Within r2SCAN+rVV10//rev-vdW-DF2, the reaction Ru(C2H5)Cp(CO)2* → Ru(C2H4)Cp(CO)2* + H* on Ru(0001) precovered with 3.8 NH per nm² (1.59 nm² of surface per periodic cell) (remark: the same calculation in rev-vdW-DF2 missed its lab check on clean surfaces' barriers) is found to have a forward activation barrier from the adsorbed reactant of 0.93 eV, an apparent activation barrier, referenced to the gas-phase reactant of -1.83 eV and a transition-state energy relative to that on the clean surface, both referenced to the gas phase of 0.77 eV.